| formula | space group | method | result |
|---|---|---|---|
| eta-Ti4Zn2N | - | r2SCAN | modulus of elasticity in shear 71.6 GPa; Young's modulus 186 GPa; Poisson's ratio 0.30; density ρ 5.79 g/cc; inverse volume compressibility 156 GPa; universal anisotropy 0.14 |
| Ca2NiIr4Ge3 | P-4m2 | r2SCAN | DOS(E_F) 0.40 per eV per atom |